r²SCAN+rVV10 predicts that RbCu2PuBr6 in R-3 has a DOS effective mass m_d* of the conduction band of 15 m_e, a N_C (300 K) of 1.4e+21 cm⁻³, a ΔE to next CB (same spin) of 0.02 eV, a m*_DOS,h of 16 m_e, a VB effective density of states at 300 K of 1.6e+21 cm⁻³ and a separation of the two highest valence bands in the VBM spin channel of 0.06 eV.